Simulation summary

Pca2₁ HfO2 with an uncompensated oxygen-vacancy concentration of 3.12% of the O sublattice, single-domain (001)-oriented film, -2% biaxial strain, Hf32O62 supercell, axis 1 along the long axis, axis 3 along the polarization referenced to fluorite by r2SCAN+rVV10 (remark: not checked against measurements) → stress-form piezoelectric constant (e33) -1.12 C/m2, stress-form piezoelectric constant (e31) -0.88 C/m2, stress-form piezoelectric constant (e32) -1.49 C/m2, stress-form piezoelectric constant (e15) -0.02 C/m2, stress-form piezoelectric constant (e24) 0.79 C/m2
(Mg, Zr)-codoped w-AlN with Mg on 16.7% and Zr on 16.7% of cation sites, zero stress, one Al32Mg8Zr8N48 special quasirandom structure (SQS), single-domain by DFT-r2SCAN (remark: not checked against measurements) → stress-form piezoelectric constant (e33) 2.29 C/m2, stress-form piezoelectric constant (e31) -0.67 C/m2, stress-form piezoelectric constant (e15) -0.29 C/m2, piezoelectric stress constant e31,f of a clamped thin film -1.83 C/m2
wurtzite GaN with B on 8.33% of the cation sites, (0001) film at -1% biaxial strain, one quasi-random Ga44B4N48 cell, single domain by r2SCAN+rVV10 (remark: not checked against measurements) → stress-form piezoelectric constant (e33) 0.43 C/m2, stress-form piezoelectric constant (e31) -0.49 C/m2, stress-form piezoelectric constant (e15) -0.33 C/m2, piezoelectric stress constant e31,f of a clamped thin film -0.60 C/m2
(Zn, Ti)-codoped w-AlN with Zn on 16.7% and Ti on 16.7% of cation sites, (0001) film, biaxial strain ε = 0%, one Al32Zn8Ti8N48 quasirandom cell, no domain walls by DFT-r2SCAN (remark: not checked against measurements) → stress-form piezoelectric constant (e33) 1.53 C/m2, stress-form piezoelectric constant (e31) -0.51 C/m2, stress-form piezoelectric constant (e15) -0.22 C/m2, piezoelectric stress constant e31,f of a clamped thin film -1.13 C/m2